[GGA-PBE] ZrTiGe2Si2 in F222: a-axis length = 5.081 angstrom, lattice constant b = 8.679 angstrom, unit-cell parameter c = 8.918 angstrom